demicheleite-(Br) (bismuth sulfobromide)
functional: r²SCAN+rVV10
field gradient Vzz at Br: -17.11 10²¹ V/m²
asymmetry η of the gradient at Br: 0.41
quadrupole resonance frequency of ⁷⁹Br: 65.6 MHz
quadrupole coupling of ⁷⁹Br: 127.7 MHz

YBrCl4 (P21)
functional: r²SCAN+rVV10
field gradient Vzz at Br: 124.71 10²¹ V/m²
asymmetry η of the gradient at Br: 0.06
quadrupole resonance frequency of ⁷⁹Br: 465.7 MHz
quadrupole coupling of ⁷⁹Br: 930.9 MHz

germanium tetrabromide (I-43m)
functional: r²SCAN+rVV10
field gradient Vzz at Br: 58.77 10²¹ V/m²
asymmetry η of the gradient at Br: 0.00
quadrupole resonance frequency of ⁷⁹Br: 219.33 MHz
quadrupole coupling of ⁷⁹Br: 438.65 MHz

niobium tribromide (P63/mcm)
functional: r²SCAN+rVV10
field gradient Vzz at Br: -20.64 10²¹ V/m²
asymmetry η of the gradient at Br: 0.58
quadrupole resonance frequency of ⁷⁹Br: 81.2 MHz
quadrupole coupling of ⁷⁹Br: 154.1 MHz

cesium lithium palladium bromide CsLiPdBr6 (F-43m)
functional: r²SCAN+rVV10
field gradient Vzz at Br: 60.75 10²¹ V/m²
asymmetry η of the gradient at Br: 0.12
quadrupole resonance frequency of ⁷⁹Br: 227.25 MHz
quadrupole coupling of ⁷⁹Br: 453.45 MHz

niobium pentabromide (P-1)
functional: r²SCAN+rVV10
field gradient Vzz at Br: -27.49 10²¹ V/m²
asymmetry η of the gradient at Br: 0.24
quadrupole resonance frequency of ⁷⁹Br: 103.6 MHz
quadrupole coupling of ⁷⁹Br: 205.2 MHz

GeBrF7 (Amm2)
functional: r²SCAN+rVV10
field gradient Vzz at Br: -150.67 10²¹ V/m²
asymmetry η of the gradient at Br: 0.14
quadrupole resonance frequency of ⁷⁹Br: 564.04 MHz
quadrupole coupling of ⁷⁹Br: 1124.67 MHz

AuBr2Cl (C2/m)
functional: r²SCAN+rVV10
field gradient Vzz at Br: 74.38 10²¹ V/m²
asymmetry η of the gradient at Br: 0.06
quadrupole resonance frequency of ⁷⁹Br: 277.8 MHz
quadrupole coupling of ⁷⁹Br: 555.2 MHz

thallium palladium bromide Tl2PdBr6 (R-3)
functional: r²SCAN+rVV10
field gradient Vzz at Br: 52.54 10²¹ V/m²
asymmetry η of the gradient at Br: 0.00
quadrupole resonance frequency of ⁷⁹Br: 196.1 MHz
quadrupole coupling of ⁷⁹Br: 392.1 MHz

antifluorite potassium hexabromoplatinate(IV)
functional: r²SCAN
field gradient Vzz at Br: 55.90 10²¹ V/m²
asymmetry η of the gradient at Br: 0.00
quadrupole resonance frequency of ⁷⁹Br: 208.6 MHz
quadrupole coupling of ⁷⁹Br: 417.3 MHz

thallium platinum bromide Tl2PtBr4 (I4/m)
functional: r²SCAN
field gradient Vzz at Br: 47.02 10²¹ V/m²
asymmetry η of the gradient at Br: 0.34
quadrupole resonance frequency of ⁷⁹Br: 178.8 MHz
quadrupole coupling of ⁷⁹Br: 351.0 MHz

copper gold bromide CuAuBr4 (I-4)
functional: r²SCAN+rVV10
field gradient Vzz at Br: 50.47 10²¹ V/m²
asymmetry η of the gradient at Br: 0.62
quadrupole resonance frequency of ⁷⁹Br: 199.9 MHz
quadrupole coupling of ⁷⁹Br: 376.7 MHz

NO3Br (P21)
functional: r²SCAN+rVV10
field gradient Vzz at Br: 132.43 10²¹ V/m²
asymmetry η of the gradient at Br: 0.04
quadrupole resonance frequency of ⁷⁹Br: 494.4 MHz
quadrupole coupling of ⁷⁹Br: 988.5 MHz